Crystal	Space group	Theory	Remark	E<sub>f</sub> [eV per atom]
Bi2TiAlO6	P4/mmm	MACE-MPA-0 (machine-learned potential)	-	-2.14
InAlO3	R-3c	PBE	doubtful: it includes the strain energy of another functional's geometry	-2.15
CsCl-type AuLi	-	PBE	-	-0.55
SrPbRu2O6	I-42m	r2SCAN+rVV10	doubtful: it includes the strain energy of another functional's geometry	-1.69